First-principles data

formula  system  theory  remark  reaction enthalpy at 298 K [kJ mol⁻¹]
gas-phase reaction Ir(thd)(C2H4)2 + H2 → IrH(C2H4)2 + Hthd  thd: 2,2,6,6-tetramethyl-3,5-heptanedionato  r²SCAN-D4//PBE0-D3(BJ)  not checked against measurements  138.2
the gas-phase reaction CO2 → CO + O  -  RPBE//PBE0-D3(BJ)  not checked against measurements  561.0